* AlLiRb2H6 (space group P-3m1, no. 164): AFQMC atomization energy per atom 2.453 eV/atom
* CaBaS2 (space group R-3m, no. 166): HSE calculated bandgap 3.09 eV
* Sn2Ca (space group P-3m1, no. 164): HSE mean atomic volume 30.6 Å^3/atom
* anatase titanium(IV) oxide (space group I4_1/amd, no. 141), +1.6% [001] uniaxial strain: DD-RSH-CAM calculated bandgap 4.73 eV; vs lab value: unstrained TiO2 (anatase, I41/amd): band gap 3.2 eV
* MgHgS2 (space group I-42d): MACE-MPA-0 (machine-learned potential) (remark: without LO-TO splitting) highest Γ-point phonon frequency 318 cm-1
* MgMnNi4Au2N2 (space group I4/mmm), -2% biaxial strain in the (100) plane: PBEsol+DMFT (remark: not the ground state) maximum dynamically screened moment of a d shell in the paramagnetic state 3.385 Bohr magnetons, instantaneous d-shell moment (maximum over sites) 3.571 Bohr magnetons
* Sr3SnSe4 (space group Pm-3m): PET-OMAD-S (machine-learned potential) bulk modulus B 48 GPa
* hafnium(IV) sulfide (HfS2) (space group Fd-3m, no. 227): PET-OMAD-S (machine-learned potential) Voigt–Reuss–Hill shear modulus 29.35 GPa, Young's modulus (Voigt–Reuss–Hill average) 72.21 GPa, elastic modulus C11 73.02 GPa, elastic modulus C12 30.40 GPa, elastic modulus C44 36.36 GPa, Poisson's ratio (Voigt–Reuss–Hill average) 0.230
* HfZr2Zn3 (space group P4/mmm): GGA-PBEsol bulk modulus B 122 GPa
* PdRhO2 (space group R-3m, no. 166), -3% [11-20] uniaxial strain: OFR2 mean atomic volume 11.8 Å^3/atom
* BiAuPt6 (space group Fm-3m, no. 225): PET-OMat-S (machine-learned potential) bulk modulus B 183 GPa
* AlRhNi2 (space group P4/mmm, no. 123), fixed Pt2RhAl cell: HISS average DOS within approximately ±0.2 eV of the Fermi level 0.290 states/eV per atom, spin polarisation near the Fermi level -23.53 %, max. atomic spin moment ms 0.981 Bohr magnetons
* CdCu2GeS2Se2 (space group Fmm2, no. 42): GGA-PBEsol formation enthalpy -0.38 eV/atom
* bismuth orthoarsenate (BiAsO4) (space group Pbcn, no. 60): GGA-PBEsol Debye temperature from elastic constants 357.1 K
* In6NP4As (space group R3), +1% biaxial strain in the (0001) plane: GGA-PBEsol mean atomic volume 24.1 Å^3/atom
* WMoIrPt (space group Pmmm): GGA-PBEsol (remark: without LO-TO splitting) highest Γ-point phonon frequency 190 cm-1